formula & space group & case & observed & functional & result \\
\hline
orthorhombic YNbO$_{2}$(TeO$_{3}$)$_{2}$ & Cmce, #64 & - & - & r²SCAN & density 5.60 g/cc; energy relative to competing phases -15 meV/atom; cohesive energy per atom 5.43 eV atom⁻¹ \\
Ba5Co5O14 & P-3m1 & - & - & r2SCAN+rVV10 & density 6.21 g/cc; energy relative to competing phases -2 meV/atom; cohesive energy per atom 5.30 eV atom⁻¹ \\
tetragonal Hf$_{5}$Pt & P4/mmm, #123 & - & - & r2SCAN+rVV10 & density 14.57 g/cc; energy relative to competing phases 76 meV/atom; cohesive energy per atom 6.93 eV atom⁻¹; density of states at the Fermi energy 1.04 per eV per atom \\
tetragonal ScNi$_{4}$P$_{2}$ & P4$_{2}$/mnm, #136 & - & - & r²SCAN & density 6.75 g/cc; energy relative to competing phases -34 meV/atom; cohesive energy per atom 5.06 eV atom⁻¹; density of states at the Fermi energy 0.68 per eV per atom \\
rock salt CrC & - & treated as non-magnetic & - & r²SCAN & density 6.40 g/cc; cohesive energy per atom 5.27 eV atom⁻¹; density of states at the Fermi energy 1.005 per eV per atom \\
2Ha-TaSe$_{2}$ & - & - & density 8.669 g/cm³ (2H) & vdW-DF3-opt2 & density 8.51 g/cc; energy relative to competing phases 6 meV/atom; density of states at the Fermi energy 0.93 per eV per atom \\
orthorhombic Y$_{3}$VO$_{6}$ & Cmc2$_{1}$, #36 & - & - & r2SCAN+U & density 5.13 g/cc; energy relative to competing phases 70 meV/atom \\
MAX-phase Nb$_{2}$GeC & - & - & density 7.7 g/cm³ (theoretical density from lattice parameters) & GGA-PBEsol & density 7.99 g/cc; energy relative to competing phases -9 meV/atom; density of states at the Fermi energy 0.41 per eV per atom \\
trigonal Bi$_{2}$SbTe$_{3}$ & P$\bar{3}$m1, #164 & - & - & r2SCAN+D4 & density 7.40 g/cc; energy relative to competing phases 11 meV/atom; density of states at the Fermi energy 0.02 per eV per atom \\
tetragonal TiSnO$_{4}$ & I4$_{1}$md, #109 & - & - & r²SCAN & density 5.66 g/cc; energy relative to competing phases 49 meV/atom; cohesive energy per atom 5.74 eV atom⁻¹ \\
hexagonal Ni$_{12}$Pt$_{2}$Si$_{7}$ & P$\bar{6}$, #174 & - & - & r²SCAN & density 9.06 g/cc; energy relative to competing phases 57 meV/atom; cohesive energy per atom 5.26 eV atom⁻¹; density of states at the Fermi energy 0.38 per eV per atom \\
Sc2Rh3In & R-3m & - & - & r²SCAN & density 8.09 g/cc; energy relative to competing phases 324 meV/atom; cohesive energy per atom 5.10 eV atom⁻¹; density of states at the Fermi energy 0.70 per eV per atom \\
Na3PdAs3 & C2/m & - & - & r²SCAN & density 4.50 g/cc; energy relative to competing phases 43 meV/atom; cohesive energy per atom 2.78 eV atom⁻¹; density of states at the Fermi energy 0.30 per eV per atom \\
orthorhombic CaPdPb & Pnma, #62 & - & - & r²SCAN & density 8.23 g/cc; energy relative to competing phases -43 meV/atom; cohesive energy per atom 3.70 eV atom⁻¹; density of states at the Fermi energy 0.43 per eV per atom \\
YMoO3 & Pnma & - & - & r2SCAN+U & density 6.25 g/cc; energy relative to competing phases -22 meV/atom \\
perovskite BiInO$_{3}$ & Pna2$_{1}$, #33 & - & - & r2SCAN+rVV10 & density 8.87 g/cc; energy relative to competing phases 20 meV/atom; cohesive energy per atom 4.36 eV atom⁻¹ \\
monoclinic Gd$_{2}$MoO$_{6}$ & - & - & - & r²SCAN & density 7.06 g/cc; energy relative to competing phases -51 meV/atom; cohesive energy per atom 6.56 eV atom⁻¹ \\
cubic Ca$_{6}$ZrO$_{8}$ & Fm$\bar{3}$m, #225 & - & - & r²SCAN & density 3.52 g/cc; energy relative to competing phases 16 meV/atom; cohesive energy per atom 6.06 eV atom⁻¹ \\
rhombohedral ZnGaSbTe & R3m, #160 & - & - & r2SCAN+rVV10 & density 5.62 g/cc; energy relative to competing phases 25 meV/atom; cohesive energy per atom 2.83 eV atom⁻¹ \\
monoclinic NiNb$_{2}$O$_{6}$ & C2/c, #15 & - & - & r2SCAN+U+rVV10 & density 4.41 g/cc; energy relative to competing phases 185 meV/atom \\
rhombohedral ZrB & R$\bar{3}$m, #166 & - & ZrB (NaCl type, Fm-3m): density 6.7 g/cm³ (from X-rays) & GGA-PBEsol & density 6.24 g/cc; energy relative to competing phases 37 meV/atom; density of states at the Fermi energy 0.33 per eV per atom \\
TbTaO4 & P2/c & - & - & HSE & density 9.04 g/cc; energy relative to competing phases -64 meV/atom \\
orthorhombic YTa$_{3}$N$_{6}$ & Pmc2$_{1}$, #26 & - & - & r²SCAN & density 11.13 g/cc; energy relative to competing phases 189 meV/atom; cohesive energy per atom 6.92 eV atom⁻¹; density of states at the Fermi energy 0.07 per eV per atom \\
Cu2CdSiSeS3 & Cm & - & - & r2SCAN+rVV10 & density 4.69 g/cc; energy relative to competing phases 12 meV/atom; cohesive energy per atom 3.87 eV atom⁻¹ \\
CuAl2-type Mn$_{2}$B & - & - & density 7.2 g/cm³ (tetragonal, 298 K) & r²SCAN & density 7.30 g/cc; cohesive energy per atom 4.49 eV atom⁻¹; density of states at the Fermi energy 0.303 per eV per atom \\
tetragonal YNbRu$_{2}$ & P4/mmm, #123 & - & - & r²SCAN & density 9.04 g/cc; energy relative to competing phases -12 meV/atom; cohesive energy per atom 6.16 eV atom⁻¹; density of states at the Fermi energy 0.41 per eV per atom \\
ZnZrN2 & Pna21 & - & - & r²SCAN & density 5.65 g/cc; energy relative to competing phases 59 meV/atom; cohesive energy per atom 5.24 eV atom⁻¹ \\
hexagonal Rb$_{2}$K$_{3}$CuAs$_{2}$ & P6$_{3}$/mmc, #194 & - & - & r²SCAN & density 2.95 g/cc; energy relative to competing phases 26 meV/atom; cohesive energy per atom 2.14 eV atom⁻¹ \\
CsCl-type MgO & - & - & MgO (Fm-3m): cohesive energy 1000 kJ/mol (enthalpy of atomization); MgO (magnesia, Fm-3m): density 3.58 g/cm³ & r²SCAN & density 3.71 g/cc; energy relative to competing phases 810 meV/atom; cohesive energy per atom 4.44 eV atom⁻¹ \\
monoclinic Ti$_{5}$Rh$_{6}$Ge & P2/m, #10 & - & - & revTPSS & density 8.99 g/cc; density of states at the Fermi energy 0.71 per eV per atom \\
triclinic La$_{27}$RhPt$_{17}$ & P1, #1 & - & - & r²SCAN & density 9.49 g/cc; energy relative to competing phases 11 meV/atom; cohesive energy per atom 5.66 eV atom⁻¹; density of states at the Fermi energy 0.88 per eV per atom \\
monoclinic ordered IrSn$_{0.0625}$Si$_{0.9375}$ & Cm, #8 & - & - & r²SCAN & density 13.00 g/cc; energy relative to competing phases 19 meV/atom; cohesive energy per atom 6.54 eV atom⁻¹; density of states at the Fermi energy 0.37 per eV per atom \\